{"compound": "Hg2SSe3Zn2", "space_group": "Pm, no. 6", "method": "r2SCAN meta-GGA", "electron band mass [m_e]": 0.05}
{"compound": "GeHfN8Si4", "space_group": "I-4, no. 82", "system": "+1.5% strain along the [001] axis, no transverse cell relaxation", "method": "DFT (PBEsol)", "electron band mass [m_e]": 0.49}
{"compound": "Cl3CsZn", "space_group": "R-3m, no. 166", "method": "DFT (PBEsol)", "electron band mass [m_e]": 0.45}
{"compound": "sidorenkite (CMnNa3O7P)", "system": "uniaxial [001] strain of -2%", "method": "DFT (PBEsol)", "electron band mass [m_e]": 0.54}
{"compound": "AlO3Sc", "space_group": "I4/mcm, no. 140", "method": "DFT (PBE)", "electron band mass [m_e]": 1.21}
{"compound": "GeO4Zr", "space_group": "P-4m2, no. 115", "method": "DFT (PBEsol)", "electron band mass [m_e]": 0.26}
{"compound": "Be2F6Zn", "space_group": "C222, no. 21", "system": "(001)-plane biaxial strain: +2.4%", "method": "r2SCAN meta-GGA", "electron band mass [m_e]": 0.77}
{"compound": "wurtzite AlSb", "space_group": "P6_3mc, no. 186", "system": "-4.5% biaxial (0001) strain at constant perpendicular cell length", "expt.": "unstrained AlSb (zincblende, F-43m): electron mass = 0.39 m_e", "method": "DFT-LDA", "electron band mass [m_e]": 0.27}
{"compound": "CSi", "space_group": "P6_3/mmc, no. 194", "system": "at the lattice parameters of GeC", "expt.": "unstrained CSi (alpha, wurtzite, P63mc): electron mass = 0.6 m_e (300 K)", "method": "DFT-LDA", "electron band mass [m_e]": 0.12}
{"compound": "BaHf2O6Sr", "space_group": "Fm-3m, no. 225", "method": "rSCAN", "electron band mass [m_e]": 0.48}
{"compound": "Al2GaN4Sc", "space_group": "Pm, no. 6", "system": "(010)-plane biaxial strain: +1.5%", "method": "DFT (PBE)", "electron band mass [m_e]": 0.31}
{"compound": "ordered Hg0.5Zn0.5S", "space_group": "P6_3mc, no. 186", "system": "4.5 GPa", "method": "DFT (PBE)", "electron band mass [m_e]": 0.08}